First-principles data

formula, symmetry, case, method, remark, result
non-crystalline In–Ga–Zn oxide with [In]:[Ga]:[Zn] = 5:1:6, -, "Zn atom (bonded to 4 O; to 5 O without the defect; 3.45 Å from the defect) at an O vacancy holding one H (charge -1; as H on metal; the missing O was bonded to 2 In and 2 Zn; nearest metals In at 1.6 Å, In at 1.9 Å, In at 2.5 Å, Zn at 2.5 Å and Zn at 2.8 Å)", r2SCAN, "not checked against measurements; a learned potential made the glass; it may ionize in a larger cell; metals trap two of the electrons, and in HSE06 such forms are almost never as stable as charge +1; includes a lasting rearrangement of the glass; without the cell's charged background, about 0.2 eV higher per unit of positive charge; with the core hole its sign may differ", initial-state chemical shift of the Zn 1s binding energy from its mean in the defect-free film -0.12 eV; defect-induced initial-state shift in the Zn 1s binding energy of the same atom 0.14 eV
adsorbate-free Ru(10-10), -, -, RPBE on r2SCAN+rVV10 geometries, -, workfunction 4.57 eV
polar Pca2₁ HfO2 containing In on 6.25% of cation sites together with compensating O-site vacancies on 1.56% of O sites, -, "(001) film, -2% biaxial strain, Hf30In2O63 SQS cell, single domain, axis 1 = long axis, axis 3 ∥ P (fluorite reference)", r2SCAN, not checked against measurements, elastic constant C11 447 GPa; elastic constant C22 417 GPa; elastic constant C33 438 GPa; elastic constant C23 155 GPa; elastic constant C13 141 GPa; elastic constant C12 196 GPa
dissociative electron capture by gaseous GaH2F to give GaH2 + F⁻, -, -, B2GP-PLYP-D3(BJ)//ωB97X-D3(BJ), not checked against measurements, thermochemical onset at 0 K 2.34 eV
amorphous InGaZnO4 with a low mass density of 4.75 g cm⁻³, -, "O atom (bonded to 1 In and 2 Ga at 1.84 to 2.14 Å), pristine, quenched model 3", r2SCAN, such values missed their lab check; a learned potential made the glass, oxygen-17 quadrupolar coupling C_Q 4.35 MHz; quadrupole asymmetry parameter η 0.22
SiF2CH3_ads → SiFCH3_ads + F_ads on silicon-terminated Mo3Si(110), -, -, rev-vdW-DF2, not checked against measurements, energy of reaction with all species adsorbed separately 0.16 eV
non-crystalline In–Ga–Zn oxide with [In]:[Ga]:[Zn] = 3:1:2, -, "O atom (of a hydroxyl; neighbours In at 2.14 Å (which has 6 O), In at 2.19 Å (6 O); H at 0.979 Å; 0.98 Å from the defect) at interstitial H (charge -1; as a hydroxyl; nearest metals Zn at 2.2 Å, In at 2.4 Å, In at 2.6 Å, In at 2.7 Å and Ga at 3.0 Å)", r2SCAN, "not checked against measurements; a learned potential made the glass; metals trap two of the electrons, and in HSE06 such forms are almost never as stable as charge +1; without the cell's charged background, about 0.2 eV higher per unit of positive charge; with the core hole its sign may differ", initial-state chemical shift of the O 1s binding energy from its mean in the defect-free film 0.13 eV; defect-induced initial-state shift in the O 1s binding energy of the same atom 0.01 eV
amorphous SiO2 with 4.1×10¹⁴ OH/cm², -, "reaction O-H* + O-InMe2* → (O)2InMe* + CH4 (later ligand exchange; following O-H* + InMe3 → O-InMe2* + CH4; the grafted In is bonded to one O of the surface), 1.45 nm² surface cell", ωB97M-V//r2SCAN+rVV10, not checked against measurements; includes a rearrangement after desorption; one patch of a glass that a learned potential made, desorption energy of the volatile product -0.14 eV
hydrogen-terminated Si(001)-2×1 surface with one germanium atom just beneath the reaction site, -, "reaction SiCl2(g) + H* → SiHCl2* (insertion in a surface bond) at a surface Si atom, 2.36 nm² surface cell", HSE06-D3(BJ)//r2SCAN+rVV10, not checked against measurements, "Ea from the adsorbed state 0.75 eV; ETS relative to separated reactants -0.18 eV; reverse barrier height Eb,rev 1.97 eV; overall barrier height, largest energy difference between any state and a later, higher one 0.75 eV"
ordered Hf0.5Zr0.5O2, P-1, "chromium incorporated on the hafnium sublattice, ordered alloy", r2SCAN, -, "shortest Cr–O separation, defect charge +2 1.67 Å; Δr(Cr) from the lattice site, q = +2 0.26 Å; shortest Cr–O separation, defect charge -1 1.92 Å; Δr(Cr) from the lattice site, q = -1 0.26 Å; shortest Cr–O separation, defect charge -2 1.95 Å; Δr(Cr) from the lattice site, q = -2 0.54 Å"
SiH3OCH3 adspecies on the Si termination of TaSi2(10-12), -, -, detailed balance with unit sticking on optB88-vdW//rev-vdW-DF2, the same calculation in rev-vdW-DF2 missed its lab check on binding energies, log10 of the desorption rate constant in s⁻¹ at 200 °C 6.0; log10 of the desorption rate constant in s⁻¹ at 300 °C 7.9; log10 of the desorption rate constant in s⁻¹ at 400 °C 9.3
bare Ta(110), -, "ordered monolayer of the thiol C10H5F17S (R-SH → RS* + ½ H2, R = 1H,1H,2H,2H-perfluorodecyl), 2.61 molecules per nm², 1 per cell", optB88-vdW on rev-vdW-DF2 geometries, this kind of calculation missed its lab check; such changes were mostly too negative; noisy by about 0.05 eV, ΔWF upon coating -0.74 eV
P42/nmc-phase Hf0.5Zr0.5O2 whose cation sites are 3.12% Ga and whose anion sites are 1.56% F, -, "zero external stress, random alloy modelled by one Zr16Hf15GaO63F SQS", PBEsol, not checked against measurements, shortest axis of the pseudocubic unit cell 5.057 Å; median of the three pseudocubic lattice parameters 5.057 Å; longest pseudocubic lattice parameter 5.183 Å
bare (110) face of RuAl, -, "Cl atom (bonded to Mo, and to Ru of the surface) of intact adsorbed MoO2Cl2, surface coverage 1.00 nm⁻²", RPBE ΔSCF on r2SCAN+rVV10 geometries, "not checked against measurements; partly dissociated, with a bond stretched by over 18%; at best metastable, as a reacted form is lower", Cl 2p3/2 core-level shift (CLS) from Cl bound to Mo in gas-phase MoO2Cl2 after conversion to the vacuum scale by adding the adsorbate-free surface's work function -2.90 eV
alpha-aluminium oxide, R-3c, "nitrogen incorporated on the oxygen sublattice, charge +2, spin 1/2, about C1 symmetry, nucleus: Al with 5 O at 1.83 to 1.96 Å and 1 N at 2.11 Å, 2.11 Å from the atom with the most spin", HSE06, the isotropic part lacks core polarization, isotropic hyperfine parameter a for ²⁷Al -15.8 MHz; ²⁷Al anisotropic hyperfine constant b (A∥ = a + 2b) 2.42 MHz
SiH3CH2CHCH2 adspecies on the Si termination of NiSi2(111), -, -, optB88-vdW//rev-vdW-DF2, the same calculation in rev-vdW-DF2 missed its lab check, E_ads (negative if bound) -1.12 eV; formation energy w.r.t. CH4(g) + SiH4(g) + H2(g) 1.89 eV